Computed values

formula & space group & system & theory & remark & highest phonon wavenumber at q = 0 (without LO–TO splitting) [1/cm] \\
\hline
AgBiOTe & P4/nmm, No. 129 & shear strain of +1.5% between the [001] and [110] directions & r2SCAN & doubtful: the cell may not be fully relaxed; without LO-TO splitting & 375 \\